First-principles data

Crystal & Symmetry & System & Theory & Remark & Result & expt. \\
\hline
Nb5Mo3 & P4/mmm & - & r²SCAN & - & density of states within about 0.2 eV of the Fermi level 0.816 states/eV per atom & - \\
Sr2Pd4As3Pb & P-4m2 & -1.5% biaxial strain in the (110) plane & r²SCAN & - & density of states within about 0.2 eV of the Fermi level 0.524 states/eV per atom; mean in-plane stress, positive in tension -1.667 GPa & - \\
Al$_2$Mn & P4/mmm & lattice fixed to that of MnGa$_2$ & optPBE-vdW & - & density of states within about 0.2 eV of the Fermi level 0.538 states/eV per atom; mean Fermi velocity 3.899 10⁵ m/s; spin polarisation near the Fermi level -7.97 %; shear modulus (Hill average) 70.15 GPa; Young's modulus (Hill average) 169.1 GPa; elastic constant C11 217.7 GPa & - \\
ZnCuPt$_2$ & Fm-3m & - & LDA & - & density of states within about 0.2 eV of the Fermi level 0.176 states/eV per atom; mean Fermi velocity 9.662 10⁵ m/s & - \\
IrMg$_2$Ca & Cmcm & -1% (001) biaxial strain & LDA & - & density of states within about 0.2 eV of the Fermi level 0.401 states/eV per atom & - \\
TiV2Mn & Fm-3m & on the lattice of TiV2Mo & r2SCAN+SOC & doubtful: the run may have ended in a false, metastable or unconverged electronic or spin state & density of states within about 0.2 eV of the Fermi level 1.459 states/eV per atom; largest spin moment on one atom 0.750 μB; largest orbital moment on one atom, in size 0.011 μB & - \\
SnCd$_4$Te$_5$ & R-3m & - & r²SCAN & - & density of states within about 0.2 eV of the Fermi level 0.143 states/eV per atom & - \\
Ru$_5$PdGe$_3$ & Amm2 & lattice fixed to that of PdPt$_5$Ge$_3$ & SCAN+rVV10 & - & density of states within about 0.2 eV of the Fermi level 0.935 states/eV per atom; spin polarisation near the Fermi level -11.75 %; largest spin moment on one atom 1.046 μB & - \\
CuTa & Pm-3m & - & PBEsol & - & density of states within about 0.2 eV of the Fermi level 0.484 states/eV per atom; mean Fermi velocity 3.535 10⁵ m/s; shear modulus (Hill average) 39.19 GPa; Young's modulus (Hill average) 110.5 GPa; elastic constant C11 224.7 GPa; elastic constant C12 195.8 GPa & - \\
GeSi8C & R3m & - & LDA & - & density of states within about 0.2 eV of the Fermi level 0.079 states/eV per atom & - \\
Ni$_3$PtBa$_2$ & R-3m & ε_[0001] = +2%, uniaxial & r²SCAN & - & density of states within about 0.2 eV of the Fermi level 0.483 states/eV per atom; energy relative to the unstrained cell 1.729 meV/atom; uniaxial stress, positive in tension 1.392 GPa & - \\
Ta$_2$TiSiC$_4$ & R3m & - & MS-B86bl & - & density of states within about 0.2 eV of the Fermi level 0.216 states/eV per atom & - \\
WZrGe & P4/nmm & - & r²SCAN & - & density of states within about 0.2 eV of the Fermi level 0.620 states/eV per atom & - \\
Al$_2$Cu$_3$RhHf$_2$ & P3m1 & - & LDA & - & density of states within about 0.2 eV of the Fermi level 0.519 states/eV per atom & - \\
monoclinic niobium ditelluride & C2/m & -1% (100) biaxial strain & BLYP & - & density of states within about 0.2 eV of the Fermi level 0.451 states/eV per atom & - \\
Ir4In3Sn3 & P2/m & - & LDA (VWN) & - & density of states within about 0.2 eV of the Fermi level 0.396 states/eV per atom & - \\
Pd$_3$Cu$_5$Ni & Imm2 & - & TASK & - & density of states within about 0.2 eV of the Fermi level 0.546 states/eV per atom & - \\
GaPtV & P6$_3$/mmc & - & r²SCAN & not the ground state; doubtful & density of states within about 0.2 eV of the Fermi level 1.052 states/eV per atom; shear modulus (Hill average) 55.12 GPa; Young's modulus (Hill average) 151.6 GPa; elastic constant C11 334.9 GPa; elastic constant C12 188.3 GPa; elastic constant C13 123.3 GPa & - \\
SnSc$_5$Se$_4$ & I4/m & - & r²SCAN & - & density of states within about 0.2 eV of the Fermi level 0.501 states/eV per atom & - \\
SnNi$_2$Co$_2$U & Imm2 & +3.6% (100) biaxial strain & r²SCAN & doubtful: the average over energy may be far from the value at the Fermi level itself, and can even change the other way & density of states within about 0.2 eV of the Fermi level 1.150 states/eV per atom & - \\
Sc$_2$TeS & R-3m & - & HSE06 & - & density of states within about 0.2 eV of the Fermi level 0.301 states/eV per atom; mean Fermi velocity 3.376 10⁵ m/s & - \\
NiFe$_2$W & P4/mmm & - & PBEsol+SOC & - & density of states within about 0.2 eV of the Fermi level 0.872 states/eV per atom; largest spin moment on one atom 0.999 μB; largest orbital moment on one atom, in size 0.036 μB & - \\
Hg$_4$AgBa$_2$Sb$_3$ & P-4m2 & - & HSE06 & doubtful & density of states within about 0.2 eV of the Fermi level 0.248 states/eV per atom & - \\
Zr3TaSn2 & P-3m1 & - & PBEsol & - & density of states within about 0.2 eV of the Fermi level 0.643 states/eV per atom & - \\
Nb$_2$GeSe$_2$ & R-3m & ε_[1-100] = -2.4%, uniaxial & LDA & doubtful: the average over energy may be far from the value at the Fermi level itself, and can even change the other way & density of states within about 0.2 eV of the Fermi level 0.560 states/eV per atom & - \\
Li$_3$Ni$_2$Au$_4$ & C2/m & - & r²SCAN & - & density of states within about 0.2 eV of the Fermi level 0.434 states/eV per atom & - \\
Pd$_3$Mg & Pmmn & at 12 GPa & r²SCAN & - & density of states within about 0.2 eV of the Fermi level 0.637 states/eV per atom & - \\
Hf3PAs & Cmcm & - & optB88-vdW & - & density of states within about 0.2 eV of the Fermi level 0.477 states/eV per atom & - \\
Al$_8$Ti & I4/mmm & - & optPBE-vdW & - & density of states within about 0.2 eV of the Fermi level 0.572 states/eV per atom & - \\
NiCu$_3$Pd$_4$Mn & Fmm2 & - & LDA & - & density of states within about 0.2 eV of the Fermi level 0.635 states/eV per atom; spin polarisation near the Fermi level -4.43 %; largest spin moment on one atom 3.579 μB & - \\
Al$_5$CoIr$_4$ & P4/mmm & (001) plane strained biaxially by +2.4%, remaining dimensions unchanged & PBEsol & - & density of states within about 0.2 eV of the Fermi level 0.244 states/eV per atom; spin polarisation near the Fermi level 7.79 %; largest spin moment on one atom 0.491 μB; mean in-plane stress, positive in tension 11.51 GPa & - \\
D03 triiron aluminide & - & ε_[111] = -1.2%, uniaxial & PBEsol & - & density of states within about 0.2 eV of the Fermi level 0.896 states/eV per atom; mean Fermi velocity 2.347 10⁵ m/s; spin polarisation near the Fermi level -32.20 %; largest spin moment on one atom 2.291 μB; magnetocrystalline anisotropy (positive for an easy axis) -0.015 meV/atom; magnetocrystalline anisotropy per volume (positive for an easy axis) -0.208 MJ/m³ & unstrained Fe3Al (D03, Fm-3m): magnetic anisotropy constant -0.019 MJ/m³ (80 K, ordered); unstrained Fe3Al (ordered bcc, Fm-3m): ordered moment 2.14 μB (for Fe, Fe site with eight Fe neighbours) \\